Formula, Space group, Case, Method, Remark, Result
"methyl-terminated amorphous SiO2 with residual OH (2.8 Si-CH3 and 1.4 OH per nm²), a model of SiOCH", -, "reaction O-H* + SiH3Cl → O-SiH2Cl* + H2, 1.45 nm² periodic slab model", r2SCAN+rVV10, not checked against measurements; one patch of a glass that a learned potential made; the slab may have a lower form, energy of the adsorbed products relative to the separated reactants -1.28 eV; reaction energy from the separated reactants to the separated products -1.20 eV; ΔE_des (gaseous product) 0.08 eV
Be-substituted polar orthorhombic ZrO2 with Be on 6.25% of cation sites and 3.12% of the O sites vacant to compensate it, -, "0 GPa, Zr30Be2O62 quasirandom supercell, single configuration, single domain, 1-axis on the long axis, 3-axis on the polarization vector as defined from cubic fluorite", PBEsol, not checked against measurements, elastic tensor component C44 67 GPa; elastic tensor component C55 69 GPa; elastic tensor component C66 98 GPa
Ir, "Fm-3m, no. 225", substitutional Ca solute on the Ir site at a coherent (111) twin boundary, r2SCAN, not checked against measurements; the reference site may not be converged, "segregation energy at the site closest to the fault plane (negative = bound) -0.156 eV; E_seg at the most stable site near the fault, negative for binding -0.172 eV"
"W–O bond cleavage in adsorbed WO on W(110), leaving W* and O*", -, -, harmonic transition-state theory on optB88-vdW//rev-vdW-DF2, the same calculation in rev-vdW-DF2 missed its lab check on barriers, "base-10 logarithm of the forward reaction rate constant in s⁻¹ at 200 °C 4.2; base-10 logarithm of the forward reaction rate constant in s⁻¹ at 300 °C 5.7; base-10 logarithm of the forward reaction rate constant in s⁻¹ at 400 °C 6.7; log10 of the site-normalized backward rate constant in s⁻¹ at unit coverages, 300 °C 1.0"